MgGa2Br4 (space group C2/m, no. 12) by r2SCAN+rVV10 → electron effective mass m* 1.00 m_0
SrSn(SO4)2 (space group P-3, no. 147) by r2SCAN meta-GGA → electron effective mass m* 1.80 m_0
CsNaCdS2 (space group I-4m2, no. 119) by r2SCAN+rVV10 → electron effective mass m* 0.29 m_0
Cs2NiMoSe4 (space group Fddd, no. 70) by r2SCAN+rVV10 → electron effective mass m* 2.70 m_0
terbium calcium oxyborate (space group Cm, no. 8) by r2SCAN meta-GGA → electron effective mass m* 0.67 m_0
CsTiBr3 (space group C2/m, no. 12) by r2SCAN+U+rVV10 → electron effective mass m* 23.00 m_0
LiSr3TaO6 (space group R-3c) by r2SCAN meta-GGA → electron effective mass m* 1.10 m_0
Ti2WO6 (space group C2/m, no. 12) by r2SCAN+U → electron effective mass m* 1.30 m_0
Cu2PdF6 (space group C2/c) by r2SCAN meta-GGA → electron effective mass m* 5.50 m_0
Sr5La3Mn4W4O24 (space group P1, no. 1) by r2SCAN+U → electron effective mass m* 1.70 m_0
ScInSe2 (space group R-3m, no. 166) by r2SCAN+rVV10 → electron effective mass m* 0.93 m_0
CsEr2Cu3S5 (space group Cmcm) by r2SCAN meta-GGA → electron effective mass m* 0.70 m_0
Ca4Ta6O19 (space group I23, no. 197) by r2SCAN meta-GGA → electron effective mass m* 0.69 m_0
tin monosulfide (space group R3m, no. 160) by r2SCAN+rVV10 → electron effective mass m* 0.13 m_0 [observed: SnS (Pnma): electron mass 0.45 m_e (density-of-states, approximate)]
SrSbF7 (space group P-1) by r2SCAN meta-GGA → electron effective mass m* 0.96 m_0
U2PuO6 (space group Immm, no. 71) by r2SCAN+U → electron effective mass m* 3.40 m_0
Sr2CdZrS5 (space group Cmc21, no. 36) by r2SCAN meta-GGA → electron effective mass m* 0.67 m_0
trititanium pentoxide (space group Cmc21, no. 36) by r2SCAN+U → electron effective mass m* 2.70 m_0
Ba2Zn2(PO4)2(TeO3) (space group P21/c, no. 14) by r2SCAN meta-GGA → electron effective mass m* 13.00 m_0
K3BaI4 (space group P63/mmc, no. 194) by r2SCAN+rVV10 → electron effective mass m* 0.49 m_0
LiCd2InS4 (space group I-42m, no. 121) by r2SCAN meta-GGA → electron effective mass m* 0.24 m_0
hafnium disulfide (space group R-3m, no. 166) by r2SCAN+rVV10 → electron effective mass m* 0.58 m_0
SbN2F5 (space group Immm, no. 71) by r2SCAN+rVV10 → electron effective mass m* 1.30 m_0
CH6N6O (space group P21/c, no. 14) by r2SCAN+rVV10 → electron effective mass m* 7.10 m_0
Tl3PmSe3 (space group P21/m, no. 11) by r2SCAN+rVV10 → electron effective mass m* 0.33 m_0
Tb3O2(SeO3)2Cl (space group Pnma, no. 62) by r2SCAN meta-GGA → electron effective mass m* 3.50 m_0
CaAl2TeO6 (space group C2/c, no. 15) by r2SCAN meta-GGA → electron effective mass m* 2.50 m_0
proustite silver thioarsenite by r2SCAN meta-GGA → electron effective mass m* 0.52 m_0
Cs2SnTeS2 (space group C2/m, no. 12) by r2SCAN+rVV10 → electron effective mass m* 0.76 m_0
BNH2F2 (space group Cmc21, no. 36) by r2SCAN+rVV10 → electron effective mass m* 0.62 m_0
SrAlRuO6 (space group P312, no. 149) by r2SCAN meta-GGA → electron effective mass m* 3.80 m_0
Rb3Cd2Cl4F3 (space group Imm2, no. 44) by r2SCAN+rVV10 → electron effective mass m* 0.47 m_0